crystal	space group	theory	remark	TCW [K]
BaLaMnTe4	P21/m	DFT (r2SCAN)	With all its spins parallel, the crystal lies 84 meV per spin above this order in r2SCAN+rVV10, which is far more than in the model. So its spins don't follow the model, and none of these values can be relied on	-197
Ti2Ge	Pnma	DFT (r2SCAN)	With all its spins parallel, the crystal lies 0.082 meV per spin above this order in r2SCAN, which is far less than in the model. So its spins don't follow the model, and none of these values can be relied on	46